First-principles data

Cu<sub>21</sub>SiGe<sub>2</sub> (Immm, No. 71) was studied in HSE06 hybrid DFT, where its calculated band gap equals 0.00 eV. Within HSE06 hybrid DFT, the (100) surface of BaI4 (P-1) (23.0 Å film) is found to have a calculated band gap of 2.40 eV. An isolated sheet of orthorhombic CdCl2SSn (Cmcm) (2 layers thick) was studied in HSE06 hybrid DFT, where its calculated band gap equals 3.51 eV. Experiment gives bulk CdCl2SSn (orthorhombic) a band gap of 2.87 eV. A slab cut parallel to the (100) plane of HfZrMo (ca. 8 Å thick, outermost zirconium exchanged for niobium) was studied in DFT (PBEsol), where its calculated band gap equals 0.00 eV.